Crystal; Symmetry; Case; Theory; Remark; Electron affinity [eV]
monoclinic SnGeS2Se2; P2_1/m, No. 11; 2D form, 4L; HSE; -; 5.25
(100)-oriented tetragonal InBa2O3F surface; P4/nmm, No. 129; 8.3-Å-thick slab; HSE; -; 2.16
(100)-oriented tetragonal CdAgCsTe2 surface; I-4m2, No. 119; 9.1-Å-thick slab; HSE; -; 2.82
(110)-oriented cubic zinc peroxide surface; -; 5.2-Å-thick slab; mTASK; -; 2.33
hexagonal Te2Se; P6_3mc, No. 186; 2D form, 1-layer; TASK; doubtful; 4.57
(100)-oriented tetragonal Sn2ZrHfS8 surface; I-4m2, No. 119; 12.5-Å-thick slab; HSE12; -; 5.07
(11-20)-oriented trigonal In4NP3 surface; P3m1, No. 156; 4.0-Å-thick slab; BEEF-vdW; -; 3.90
Cu2ZrS3; C2/m; (001) surface, 19.2 Å film; BEEF-vdW; -; 4.36
(001)-oriented monoclinic Bi2SO6 surface; C2/c, No. 15; 7.8-Å-thick slab; HISS; -; 2.20
(010)-oriented monoclinic Zn5SeTe4 surface; Cm, No. 8; 4.2-Å-thick slab; HSE; -; 2.69
hexagonal NaO (sodium peroxide); P6_3/mmc, No. 194; (11-20) face, 3.7-Å-thick slab; HSE; doubtful: two programs disagree under PBEsol; 0.87
(100)-oriented tetragonal Cd3Mg2Se2Te3 surface; I-4m2, No. 119; 4.5-Å-thick slab; GGA-PBEsol; -; 3.81